DFT results

Si(001)-(2×1):Cl, neutral Bi atom on Si's site, A = 2.36 nm² per surface cell by RPBE//r2SCAN+rVV10 (remark: r2SCAN+rVV10 missed its lab check) → E(layer 6) − E(layer 9) 0.00 eV, segregation energy from the ninth atomic layer to the top atomic layer, with that site's Cl gone to the gas as ½ Cl2 (negative if favourable) -0.50 eV
α-AlF3(01-12) at the pentacoordinated surface site, ligand transfer F* + AlCl(CH3)2 → CH3* + AlFCl(CH3), which hands CH3 to a top Al atom (originally bonded to 5 F), surface area of 1.92 nm² per cell by transition-state theory on r2SCAN+rVV10 (remark: this method missed its lab check on barriers; a higher saddle may lie on the way; the products lie above the transition state; the saddle may be that of another motion) → log10 of the rate constant (s⁻¹) from the adsorbed state at 150 °C 3.4, log10 of the rate constant (s⁻¹) from the adsorbed state at 250 °C 4.9, log10 of the rate constant (s⁻¹) from the adsorbed state at 350 °C 5.9
Ga vacancy with added H near the interface of amorphous SiO2 on amorphous InGaZnO4 (model 2), a-InGaZnO4 side of interface 1, d = 2.4 Å by DFT-HSE06 (remark: one site in one model; the defect moves or rebonds away from this site; includes a wider rearrangement of the stack; not checked against measurements) → detachment energy of hydrogen as a free atom, with the charge state staying at 0 4.42 eV, E_bind of H (isolated-atom reference, positive = stable against loss of the atom), EF at the amorphous InGaZnO4 CBM 3.58 eV
titanium-doped HfO2 in the polar Pca2_1 phase, Ti on 6.25% of cation sites, (111) thin film, in-plane biaxial strain +1%, one Hf30Ti2O64 quasirandom supercell, homogeneous ferroelectric switching along the polar/spacer layer-exchange path by HSE06 on r2SCAN+rVV10 geometries → calculated VBM–CBM gap (at the transition state) 5.1 eV
gaseous C2HF3, name: trifluoroethylene by ωB97X-D3(BJ) → lowest Hirshfeld (stockholder) charge at any one fluorine centre -0.07 e, most positive Hirshfeld charge on a single F atom -0.05 e, Hirshfeld fragment charge q(CH) 0.06 e, Hirshfeld charge of the C atom with no attached H 0.12 e
reactant complex of the gas-phase reaction Hf(N(CH3)2)4 + Si(OH)(NH2)3 → Hf(OSi(NH2)3)(N(CH3)2)3 + HN(CH3)2, singlet; second reactant: a molecular model of a silanol on nitride; surface modeled: silicon nitride by ωB97X-D3(BJ) → Hf-N internuclear distance for the bond broken in going from reactants to products 2.10 Å, bond order (Mayer) of the Hf–N bond broken on going from reactants to products 0.83, H-O internuclear distance for the bond broken in going from reactants to products 0.99 Å, bond order (Mayer) of the H–O bond broken on going from reactants to products 0.87, r_Hf–O (bond formed during the reaction) 3.80 Å, Hf-O MBO (bond formed on reaction) 0.00
bare Ru(0001) surface, bis(ethylcyclopentadienyl)ruthenium adsorbed on a full inhibitor layer of hexafluoroacetylacetone (enol) (bound by Hhfac → C5HO2F6* + ½ H2; 2.5 per nm²), less one molecule per cell,, in-plane cell area 1.57 nm², pressure of the gas 10 Pa by transition-state theory on r2SCAN+rVV10 (remark: not checked against measurements; with estimated vibrations) → log10 of the equilibrium fractional coverage of the molecular (non-dissociated) precursor state at 250 °C, ignoring its reactions 0.0
alpha-quartz SiO2 (P3221), Fe on Si's site, charge -2, spin 2, about C2 symmetry, nucleus: Si with 4 O at 1.56 to 1.65 Å, 3.11 Å from the atom with the most spin, mean of 2 alike by r2SCAN on HSE06 geometries → Voronoi spin population of the atom 0.009 electrons
free pair of neutral nitrogen and antimony atoms, b = 0 trajectory on the lowest electronic state found, as a function of relative translational energy by scalar-relativistic PBE0 (remark: not checked against measurements) → closest-approach distance at 1 eV 1.475 Å, closest-approach distance at 3 eV 1.424 Å, closest-approach distance at 10 eV 1.310 Å, closest-approach distance at 30 eV 1.144 Å, closest-approach distance at 100 eV 0.896 Å, closest-approach distance at 300 eV 0.665 Å
gas-phase dissociative electron attachment e⁻ + RhCp(C2Me2)(CO) → Rh(C2Me2)(CO)⁻ + Cp, C2Me2: 2-butyne by r2SCAN-D4//ωB97X-D3(BJ) (remark: not checked against measurements) → thermodynamic energy threshold E_thr at 0 K 1.68 eV
gaseous MoO(OMe)2, name: dimethoxooxomolybdenum by ωB97M-V without VV10//ωB97X-D3(BJ) (remark: not checked against measurements; a ground state's spin is unsure) → orientationally averaged static electronic polarizability 12.6 Å3
Pd (palladium) (Fm-3m), 60° dislocations with b = 1/2⟨110⟩, slip vector 1/2⟨110⟩ on (111), line sense along ⟨110⟩, dipole configuration with 24 Å between the two cores by RPBE on PBEsol geometries (remark: not checked against measurements) → total dislocation energy per unit length, core plus elastic 0.496 eV/Å